DFT results

## Si₂H₆* + F* → SiH₃SiH₂* + HF* on Si-terminated tetragonal MoSi₂(112)
r2SCAN+rVV10//rev-vdW-DF2 results
remark: not checked against measurements
ΔrE for separately adsorbed species: 0.87 eV

## Ag in place of one Al atom in the top plane of the Al/Rh-terminated RhAl(110) surface
rev-vdW-DF2 results
Ag z-coordinate relative to the top atoms of the clean slab (positive towards vacuum): 0.33 Å
off-site displacement of Ag: 0.33 Å
Ag–Rh nearest-neighbour distance: 2.73 Å
Ag–Al nearest-neighbour distance: 2.95 Å
Bader net atomic charge Q(Ag): -0.10 e
maximum displacement of the host atoms: 0.10 Å

## amorphous 5:1:6 indium-gallium-zinc oxide, In atom (with a share of the trapped electrons; neighbours O at 2.18, 2.25 and 2.27 Å; nearest metal Zn at 2.56 Å; 3.16 Å from the defect) at an O vacancy holding one H (charge -1; as H on metal; the missing O was bonded to 2 In and 2 Zn; nearest metals Zn at 1.9 Å, In at 2.1 Å, In at 2.1 Å, Zn at 2.5 Å and In at 3.2 Å)
r2SCAN ΔSCF results
remark: not checked against measurements; a learned potential made the glass; it may ionize in a larger cell; metals trap two of the electrons, and in HSE06 such forms are almost never as stable as charge +1; without the cell's charged background, about 0.2 eV higher per unit of positive charge
In 3d XPS binding energy shift vs. the mean over In atoms in the defect-free film: -0.39 eV

## α-quartz SiO2(0001) with 9.7 geminal silanols per nm², etch step (*O)SiF3 + H2S(g) → *OH + SiF3(SH)(g) (H2S breaking the last Si-O back bond; once the site has reacted with 1 HF), 1.44 nm² cell
r2SCAN+rVV10 results
highest occupied level of the slab relative to the vacuum level before reaction: -8.18 eV
pre-reaction lowest unoccupied energy level of the slab with respect to vacuum: -1.92 eV
highest occupied orbital energy ε_HOMO of the slab relative to E_vac (post-step, any volatile product removed): -8.14 eV
bottom of the slab's unoccupied states relative to vacuum at the end of the step, with any evolved gas removed: -1.90 eV

## gas-phase ion-pair formation e⁻ + Mo(O)Me → MoO⁺ + CH3⁻ + e⁻
ωB97M-V//ωB97X-D3(BJ) results
remark: not checked against measurements; a ground state's spin is unsure
thermochemical onset at 0 K: 10.37 eV

## elementary step cyclo[CH₂CH₂CH₂CH₂CHCH]* → cyclo[CH₂CH₂CH₂CHCHCH]* + H* on the Cu(111) surface
harmonic transition-state theory on RPBE//rev-vdW-DF2 results
remark: the reactant is unbound in this method, so this means little
log10 of the forward rate coefficient in s⁻¹ at 200 °C: -1.4
log10 of the forward rate coefficient in s⁻¹ at 300 °C: 1.0
log10 of the forward rate coefficient in s⁻¹ at 400 °C: 2.7

## cubic AlP, B atom occupying a P lattice site, charge -2, no free-carrier scattering, 1e20 defects/cm³
r2SCAN + T-matrix and Boltzmann transport results
remark: this method missed its lab check on dopants that give free carriers; the defect's scattering is probably a little low
lattice thermal conductivity at 300 K with a boundary scattering length of 20 nm: 12.7 W/(m·K)
lattice thermal conductivity at 300 K with a boundary scattering length of 100 nm: 29.7 W/(m·K)
lattice thermal conductivity at 300 K with a boundary scattering length of 1000 nm: 57.1 W/(m·K)

## gaseous InMe(NMe2)2⁺, doublet, cation of: bis(dimethylamido)(methyl)indium
ωB97X-D3(BJ) results
In Hirshfeld charge: 0.72 e
Hirshfeld fragment charge of the CH3 ligand: -0.04 e
lowest charge on any dimethylamino ligand from Hirshfeld population analysis: -0.07 e
most positive Hirshfeld (stockholder) charge on a coordinated N(CH₃)₂ group: 0.38 e
Hirshfeld spin density on In: 0.01
net Hirshfeld spin population (α − β) on Me: 0.00

## Ru(0001), with a quarter layer of O in hcp hollows (2×2), band of the symmetric Ru-O stretch of O bonded to three Ru (mixed with the motion of the slab's own bonds; 4 modes per cell), 1.0 nm² cell
DFT-PBEsol results
remark: not checked against measurements
integrated IR absorption intensity per cell, polarised along the surface normal: 12 km/mol

## AlOs in Pm3̄m, no. 221, Os vacancy
r2SCAN + dilute-defect thermodynamics results
remark: this method missed its lab check on diffusion in compounds; uses lower magnetic states in which it wasn't relaxed
effective formation energy at 300 °C in the stoichiometric crystal: 1.49 eV
E_f^eff (300 °C, 0.2 at.% excess Al): 0.99 eV
E_f^eff (300 °C, 0.2 at.% excess Os): 2.00 eV

## amorphous In-Zn oxide (In:Zn = 1:1), O atom (bonded to 1 In and 3 Zn; 3.66 Å from the defect) at interstitial H (charge -1; as a hydroxyl; nearest metals Zn at 2.2 Å, Zn at 2.4 Å, In at 2.6 Å, In at 2.6 Å and In at 2.7 Å)
DFT (r2SCAN) results
remark: such values missed their lab check; a learned potential made the glass; metals trap two of the electrons, and in HSE06 such forms are almost never as stable as charge +1; includes a lasting rearrangement of the glass
¹⁷O C_Q: -2.39 MHz
asymmetry parameter η of the electric field gradient tensor: 0.86

## CH₃CHC/Mo(110)
rev-vdW-DF2 results
remark: some starts fell apart, so it may be short-lived
net Bader charge of the adsorbate: -1.07 e
adsorbate-induced work function change, one adsorbate per 1.12 nm²: -0.27 eV
top harmonic vibrational frequency of the adsorbed species: 3015 1/cm

## Ce:ZrO₂, tetragonal P42/nmc, 6.25% cation-site substitution, dopants ordered into adjacent cation planes in turn perpendicular to the polar-phase c axis, stress-free, Zr30Ce2O64 cell
r2SCAN+rVV10 results
pseudocubic short-axis length: 5.104 Å
pseudocubic lattice parameter bpc, with apc ≤ bpc ≤ cpc: 5.105 Å
longest pseudocubic lattice parameter: 5.217 Å

## an isolated pair of neutral Tc and La atoms, lowest electronic state found, head-on collision, by centre-of-mass energy
scalar-relativistic CCSD(T) results
remark: not checked against measurements
internuclear separation at closest approach for E = 3000 eV: 0.517 Å

## amorphous 4:2:3 indium-gallium-zinc oxide, O atom (bonded to 1 In, 1 Ga and 1 Zn; 3.80 Å from the defect) at interstitial H (charge -1; as H on metal; nearest metals In at 2.0 Å, In at 2.0 Å, In at 2.3 Å, Zn at 3.0 Å and Zn at 3.0 Å)
DFT (r2SCAN) results
remark: not checked against measurements; a learned potential made the glass; usually not the lowest form at this charge; includes a lasting rearrangement of the glass; without the cell's charged background, about 0.2 eV higher per unit of positive charge; with the core hole its sign may differ
O 1s binding energy shift in the initial-state approximation, relative to the O mean in the pristine film: -0.21 eV
initial-state ΔBE(O 1s) vs. the same atom without the defect: -0.12 eV

## Te-alloyed anatase TiO₂ with 2 Te on the Ti sublattice per 8 formula units, one quasi-random cell, stress-free, space group P-1, the ideal anatase cell's axes a ≤ b
PBEsol on r2SCAN+rVV10 geometries results
remark: this method missed its lab check
ε∞,aa: 5.41
optical dielectric constant along the b axis: 6.04
ε∞ (E ∥ c): 6.15

## added Re atom in a-Ta₃₆Si₁₄N₅₀, relaxed from the largest voids, mean over sites
DFT (r2SCAN) results
remark: a learned potential made the glass
electrons lost by Re at its resting site (Bader analysis): 0.04 e
Bader atomic volume of Re in the relaxed resting position: 17.1 Å3
Re magnetic moment at the energy minimum: 0.0 Bohr magnetons
nearest-neighbour distance from Re at its equilibrium position: 2.06 Å

## amorphous InGaZnO₄ (a-InGaZnO₄), In atom (bonded to 6 O; 3.77 Å from the defect) at an O vacancy (charge +2; the missing O was bonded to 2 Ga and 1 Zn; nearest metals Ga at 1.6 Å, Zn at 1.9 Å, Zn at 2.5 Å, Ga at 2.8 Å and Zn at 3.1 Å)
DFT (r2SCAN) results
remark: not checked against measurements; a learned potential made the glass; includes a lasting rearrangement of the glass; without the cell's charged background, about 0.2 eV higher per unit of positive charge; with the core hole its sign may differ
In 1s binding energy shift in the initial-state approximation, relative to the In mean in the pristine film: 0.23 eV
initial-state ΔBE(In 1s) vs. the same atom without the defect: 0.34 eV

## L21 AgAuZn₂, r2SCAN structure
HSE06 + Boltzmann transport with a constant mean free path results
remark: the same calculation in r2SCAN missed its lab check
ordinary low-field Hall coefficient RH at 295 K (negative for electrons): 0.532 ×10⁻¹⁰ m³/C

## GaCl₂(H₂O)₄+ + Cl- = GaCl₃(H₂O) + 3 H₂O (aqueous)
ωB97M-V/SMD//B3LYP-D4 with 12 explicit outer waters plus a DLPNO-CCSD(T) correction found without them results
remark: the same calculation in ωB97M-V/SMD missed its lab check; the method's mean absolute error on like measurements is 2.3 log units
log K for binding at 25 °C: 1.8

## AlAs, W atom occupying an Al lattice site
DFT (r2SCAN) results
remark: the spin is unsure
number of unpaired electrons (q = +1): 2
W site-projected magnetic moment inside the PAW augmentation sphere, defect charge +1: 1.64 Bohr magnetons

## MgCl2(10-14), reaction Mg(NH3)* + 2 Cl* → Mg vacancy + MgCl2(NH3)(g) at a top Mg atom (originally bonded to 5 Cl), 1.56 nm² cell
HSE06-D3(BJ)//r2SCAN+rVV10 results
remark: not checked against measurements
energy cost of releasing the etch product from the surface into the gas phase: 3.31 eV

## the reaction NH3* + Cl* → NH2* + HCl* on Si-terminated C49-TiSi2(021) (axes a < c < b)
optB88-vdW//rev-vdW-DF2 results
remark: the same calculation in rev-vdW-DF2 missed its lab check
activation energy relative to the separately adsorbed reactants: 1.08 eV

## clean NiAl(110) slab, etch step CH3F(g) → CH3 (on 1 Al and 2 Ni) + F (on 1 Al) (CH3F breaking its C-F bond), 0.92 nm² cell
transition-state theory on rev-vdW-DF2//r2SCAN+rVV10 results
remark: not checked against measurements
lg(r/s⁻¹) per free surface site at 25 °C, starting from the gas at a pressure of 1 Torr: -3.9
lg(r/s⁻¹) per free surface site at 250 °C, starting from the gas at a pressure of 1 Torr: -0.7
lg(r/s⁻¹) per free surface site at 600 °C, starting from the gas at a pressure of 1 Torr: 1.3
log10(k/s⁻¹) from the adsorbed state at 25 °C: 3.0
log10(k/s⁻¹) from the adsorbed state at 250 °C: 7.5